At the PBE+U level, Ca3NiTa2O9 in P-3m1 shows an energy of formation of -3.10 eV/atom.

At the MS2 level, gallium phosphide in I-4m2 shows an energy of formation of 0.08 eV/atom. As measured, GaP (sphalerite, F-43m) has a formation enthalpy of -24.4 kcal/mol (298 K, dissociation pressure).

At the PBE level, Ta3Ni2Si in Fd-3m shows an energy of formation of -0.41 eV/atom.

At the PET-OMat-S (machine-learned potential) level, MgAs2TiS6 in R3 shows an energy of formation of -0.67 eV/atom.

At the r2SCAN level, BaPbSn2O6 in Pmm2 (remark: doubtful: it includes the strain energy of another functional's geometry) shows an energy of formation of -2.03 eV/atom.

According to SevenNet-l3i5 (machine-learned potential), Sr2ZrSi2O8 in P4bm has an energy of formation of -3.00 eV/atom.

At the SevenNet-l3i5 (machine-learned potential) level, SrSc2ZrO6 in I-42m shows an energy of formation of -3.18 eV/atom.

According to LDA, an atomically thin sheet of PbTaVS6 has an energy of formation of -0.71 eV/atom.